{"formula": "Y₃ScAl₂In₂N₈", "sg": "#10", "xc": "MACE-MPA-0 (machine-learned potential)", "ΔHf [eV atom⁻¹]": -0.98}
{"formula": "(001) V₂Rh₃ surface", "sg": "#71", "case": "13.7 Å thick", "xc": "HSEsol", "calculated VBM–CBM gap [eV]": 0.00}
{"formula": "Rb₂NaScBr₆", "sg": "#87", "case": "neutral Br self-interstitial (Brᵢ), 30-atom simulation cell, with respect to the elemental phases", "xc": "PET-OMat-S (machine-learned potential)", "E_f [eV]": 0.78}
{"formula": "Sr₅Ag₂In", "sg": "#69", "case": "La dopant on a Sr site (LaSr) (9-fold site), sublattice concentration 1/20", "xc": "rMS-RPBEl", "density of electronic states g(E) within roughly 0.4 eV on either side of the Fermi level [states/eV per atom]": 0.822}